{"formula": "vacant N site close to the coherent, pseudomorphic Al0.25Ga0.75N/GaN(0001) interface", "case": "6.1 Å into the Al0.25Ga0.75N from interface 1, the Ga-face (0001) of GaN against Al0.25Ga0.75N, site bonded to 1 Al + 3 Ga", "xc": "hybrid DFT (HSE06)", "remark": "one site in one model; shallow levels aren't counted", "most stable defect charge state with the Fermi energy at the valence-band maximum of GaN [e]": 3, "lowest-energy charge state with the Fermi level at the GaN CBM [e]": 0.00}
{"formula": "V_O near the Al2O3/GaN(0001) interface", "case": "4.7 Å into amorphous Al2O3 from interface 2 (N face, (000-1), of GaN), site bonded to 3 Al", "xc": "DFT (r2SCAN)", "remark": "one site in one model; shallow levels aren't counted; includes a wider rearrangement of the stack; a lower structure may be missing", "most stable defect charge state with the Fermi energy at the valence-band maximum of GaN [e]": 2, "lowest-energy charge state with the Fermi level at the GaN CBM [e]": 1}
{"formula": "V_O near the SiO2/GaN interface on the polar faces of GaN", "case": "3.6 Å into amorphous SiO2 from interface 1 (Ga face, (0001), of GaN), site bonded to 2 Si", "xc": "DFT (r2SCAN)", "remark": "one site in one model; shallow levels aren't counted; a nearby site is lower; a lower state of another sort isn't counted", "most stable defect charge state with the Fermi energy at the valence-band maximum of GaN [e]": 2, "lowest-energy charge state with the Fermi level at the GaN CBM [e]": 0.00}
{"formula": "N(Si)2 dangling-bond defect near the interfaces of Si3N4 with the polar faces of GaN", "case": "3.3 Å into amorphous Si3N4 from interface 1 (Ga face, (0001), of GaN)", "xc": "TASK", "remark": "one site in one model; shallow levels aren't counted; the defect moves or rebonds away from this site", "most stable defect charge state with the Fermi energy at the valence-band maximum of GaN [e]": 0.00, "lowest-energy charge state with the Fermi level at the GaN CBM [e]": -1}
{"formula": "N dangling bond with three Ga back bonds close to the interface of Al2SiO5 on (0001) GaN", "case": "d = 1.2 Å into GaN, interface 2: N-polar GaN(000-1)/Al2SiO5", "xc": "HISS", "remark": "one site in one model; shallow levels aren't counted", "most stable defect charge state with the Fermi energy at the valence-band maximum of GaN [e]": 0.00, "lowest-energy charge state with the Fermi level at the GaN CBM [e]": -1}